r²SCAN with spin-orbit coupling run on Al3InSb4 [P3m1, No. 156] finished: Rashba character of the spin texture around the conduction band minimum in r²SCAN = 100 %, proportion of conduction band edge spin polarization along one axis, r2SCAN meta-GGA = 50 %, overall weight of one spin axis in the CB-edge spin texture with the r2SCAN meta-GGA = 50 %, ΔE_valley (VBM, r2SCAN) = 0.000 meV
r²SCAN+U run on MgNiP2O7 [P1] finished: E_f = -2.46 eV atom⁻¹
HSE run on Cu3Au3Ta2Se8 [C222] finished: theoretical smallest valence-to-conduction band separation at the same k-point = 2.06 eV, ρ_calc = 7.07 g/cm³, E_compound − E_competing phases = -1 meV per atom
r²SCAN run on Al2N4W [R-3, No. 148] finished: shear modulus μ = 63 GPa, E-modulus = 170 GPa
r²SCAN run on C3Nb2Ti [P-3m1, No. 164] finished: shear modulus μ = 210 GPa, E-modulus = 510 GPa
r²SCAN run on BiGaO6SrTi [Pm, No. 6] finished: net spin moment = 0.00 Bohr magnetons per atom
r²SCAN+rVV10 run on Be2Te3Zn [Imm2, No. 44] finished: E_f = -0.48 eV atom⁻¹
Boltzmann equation in r²SCAN+rVV10 run on Be7HgTe10Zn2 [C2, No. 5] finished: ratio of coherence conductivity κc to total lattice thermal conductivity κL at 300 K (BTE with the r2SCAN functional) = 2.74 %, κ_lat anisotropy (most conductive over least conductive direction) at T = 300 K in r2SCAN with a dispersion correction = 1.7, vdW-corrected r2SCAN phonon thermal conductivity κph in the direction of poorest heat conduction at 300 K = 3.88 W m-1 K-1, average lattice thermal conductivity at 300 K from the Boltzmann transport equation with r2SCAN = 5.47 W m-1 K-1
r²SCAN run on Ag3Zn5Al3 [P3m1] finished: V/N = 15.5 A^3/atom
r²SCAN run on GeSbTe4Y [Pnma, No. 62] finished: ρ_calc = 5.41 g/cm³, cohesive energy (E_coh) = 3.43 eV atom⁻¹
r²SCAN+rVV10 run on SSeSn2 (012) surface [Pmc2_1, No. 26] finished: E_surf = 0.38 J m⁻²
r²SCAN run on KMg4O12P3 [Pnnm, No. 58] finished: bulk modulus B0 = 85 GPa